DFT results

crystal  system  functional  remark  Ga 2p core-level binding energy shift relative to the Ga average in the defect-free film [eV]
low-density a-InGaZnO4 (ρ = 4.75 g/cm³)  Ga atom (with a share of the trapped electrons; neighbours O at 1.77, 1.89, 1.90 and 1.92 Å; nearest metal Ga at 2.70 Å; 2.16 Å from the defect) at an O vacancy (charge 0; the missing O was bonded to 1 In, 2 Ga and 1 Zn; nearest metals Ga at 1.6 Å, In at 2.1 Å, Ga at 2.2 Å, Zn at 2.5 Å and Ga at 2.9 Å)  LAK ΔSCF on r2SCAN geometries  not checked against measurements; a learned potential made the glass  -0.42